With B2GP-PLYP-D3(BJ)//ωB97X-D3(BJ), we obtain for gas-phase CF3CHFCHF2 fragmenting into CHF2CHCF3 and atomic fluorine (parent molecule: 1,1,1,2,3,3-hexafluoropropane) (remark: not checked against measurements) a dissociation energy at 0 K of 4.58 eV.
Calculations on the gas-phase dissociation SnMe2(iPr) → SnMe2 + iPr with B2GP-PLYP-D3(BJ)//ωB97X-D3(BJ) (remark: not checked against measurements) yield a dissociation energy at 0 K of 1.31 eV.
With ωB97M-V//ωB97X-D3(BJ), we obtain for gas-phase LaHCl2 fragmenting into LaCl2 and atomic hydrogen (remark: not checked against measurements) a dissociation energy at 0 K of 3.00 eV.
With PBE0-D3(BJ)//ωB97X-D3(BJ), we obtain for the gas-phase dissociation SiCl2(NHMe2) → SiCl2 + HNMe2 (remark: not checked against measurements) a dissociation energy at 0 K of 1.25 eV.
Calculations on gas-phase BF3(OH2) fragmenting into BF2(OH2) and atomic fluorine with CCSD(T)//ωB97X-D3(BJ) (remark: not checked against measurements) yield a dissociation energy at 0 K of 7.43 eV.
With ωB97M-V//ωB97X-D3(BJ), we obtain for the gas-phase dissociation SiMe4 → SiMe3 + CH3 (remark: not checked against measurements) a dissociation energy at 0 K of 4.03 eV.
Calculations on the loss of CHF2 from CF3CHFCHF2 to give CF3CHF in the gas phase (parent molecule: 1,1,1,2,3,3-hexafluoropropane) with r2SCAN-D4//ωB97X-D3(BJ) (remark: not checked against measurements) yield a dissociation energy at 0 K of 3.53 eV.
Calculations on the loss of NCO from VCl3(NCO) to give VCl3 in the gas phase with r2SCAN-D4//ωB97X-D3(BJ) (remark: not checked against measurements) yield a dissociation energy at 0 K of 3.54 eV.
With CCSD(T)//ωB97X-D3(BJ), we obtain for the gas-phase dissociation B(NH3) → B + NH3 (remark: not checked against measurements; the neutral has a lower form) a dissociation energy at 0 K of 0.48 eV.
Calculations on gas-phase BCl(NH2)2 fragmenting into B(NH2)2 and atomic chlorine with PBE0-D3(BJ)//ωB97X-D3(BJ) (remark: not checked against measurements) yield a dissociation energy at 0 K of 5.22 eV.
Calculations on the loss of SiH3 from PH2(SiH3) to give PH2 in the gas phase with B2GP-PLYP-D3(BJ)//ωB97X-D3(BJ) (remark: not checked against measurements) yield a dissociation energy at 0 K of 2.95 eV.
Calculations on the gas-phase dissociation GaH(NMe3) → Ga(NMe3) + H with ωB97M-V//ωB97X-D3(BJ) (remark: not checked against measurements) yield a dissociation energy at 0 K of 2.93 eV.
Calculations on the fragmentation of GaO into gallium and oxygen atoms in the vapor phase with B2GP-PLYP-D3(BJ)//ωB97X-D3(BJ) (remark: not checked against measurements) yield a dissociation energy at 0 K of 3.99 eV.
Calculations on the gas-phase dissociation InMe(NHMe) → In(NHMe) + CH3 with r2SCAN-D4//ωB97X-D3(BJ) (remark: not checked against measurements) yield a dissociation energy at 0 K of 0.78 eV.
Calculations on the gas-phase dissociation PH2Me → PH2 + CH3 with PBE0-D3(BJ)//ωB97X-D3(BJ) (remark: not checked against measurements) yield a dissociation energy at 0 K of 2.96 eV.
With B2GP-PLYP-D3(BJ)//ωB97X-D3(BJ), we obtain for the gas-phase dissociation InMe(SiH3) → In(SiH3) + CH3 (remark: not checked against measurements) a dissociation energy at 0 K of 1.17 eV.
Calculations on gas-phase SiHCl fragmenting into SiH and atomic chlorine with r2SCAN-D4//ωB97X-D3(BJ) (remark: not checked against measurements) yield a dissociation energy at 0 K of 4.41 eV.
Calculations on the loss of OH from CoCl2(OH) to give CoCl2 in the gas phase with PBE0-D3(BJ)//ωB97X-D3(BJ) (remark: not checked against measurements) yield a dissociation energy at 0 K of 1.95 eV.
Calculations on the gas-phase dissociation Mo(MeCp)(CO)(NO) → Mo(MeCp)(CO) + NO with B2GP-PLYP-D3(BJ)//ωB97X-D3(BJ) (remark: not checked against measurements; a ground state's spin is unsure; spin-contaminated) yield a dissociation energy at 0 K of 3.93 eV.
With CCSD(T)//ωB97X-D3(BJ), we obtain for gas-phase SiHCl fragmenting into SiCl and atomic hydrogen (remark: not checked against measurements) a dissociation energy at 0 K of 3.10 eV.
With PBE0-D3(BJ)//ωB97X-D3(BJ), we obtain for the gas-phase dissociation GeH2(PMe3) → GeH(PMe3) + H (remark: not checked against measurements) a dissociation energy at 0 K of 2.84 eV.
Calculations on the gas-phase dissociation BiPh3 → BiPh2 + Ph with ωB97M-V//ωB97X-D3(BJ) (remark: not checked against measurements) yield a dissociation energy at 0 K of 2.69 eV.
With ωB97M-V//ωB97X-D3(BJ), we obtain for the gas-phase dissociation GeMe3(OH) → GeMe2(OH) + CH3 (remark: not checked against measurements) a dissociation energy at 0 K of 3.40 eV.
With ωB97M-V//ωB97X-D3(BJ), we obtain for the gas-phase dissociation HfMeF2 → HfF2 + CH3 (remark: not checked against measurements; the spin-orbit correction may lower a closed shell slightly too much) a dissociation energy at 0 K of 2.95 eV.
Calculations on the dissociation of gaseous (CH2SiH3)2 into two CH2SiH3 fragments (parent molecule: 1,4-disilabutane) with r2SCAN-D4//ωB97X-D3(BJ) (remark: not checked against measurements) yield a dissociation energy at 0 K of 3.16 eV.
With r2SCAN-D4//ωB97X-D3(BJ), we obtain for the gas-phase dissociation AlBr3(PMe3) → AlBr2(PMe3) + Br (remark: not checked against measurements) a dissociation energy at 0 K of 4.45 eV.
Calculations on the gas-phase dissociation SiMe3(iPr) → SiMe3 + iPr with CCSD(T)//ωB97X-D3(BJ) (remark: not checked against measurements) yield a dissociation energy at 0 K of 3.65 eV.
With r2SCAN-D4//ωB97X-D3(BJ), we obtain for the gas-phase dissociation SeH(SiMe3) → SeH + SiMe3 (remark: not checked against measurements) a dissociation energy at 0 K of 3.41 eV.
Calculations on the gas-phase dissociation Hf(CF3)(OMe)3 → Hf(CF3)(OMe)2 + OCH3 with B2GP-PLYP-D3(BJ)//ωB97X-D3(BJ) (remark: not checked against measurements) yield a dissociation energy at 0 K of 5.54 eV.
Calculations on gas-phase TeCl(NH2) fragmenting into Te(NH2) and atomic chlorine with ωB97M-V//ωB97X-D3(BJ) (remark: not checked against measurements) yield a dissociation energy at 0 K of 2.75 eV.
Calculations on the gas-phase dissociation SnMeEt → SnEt + CH3 with CCSD(T)//ωB97X-D3(BJ) (remark: not checked against measurements) yield a dissociation energy at 0 K of 2.38 eV.
With ωB97M-V//ωB97X-D3(BJ), we obtain for the loss of NH2 from MoF4(NH2) to give MoF4 in the gas phase (remark: not checked against measurements) a dissociation energy at 0 K of 2.93 eV.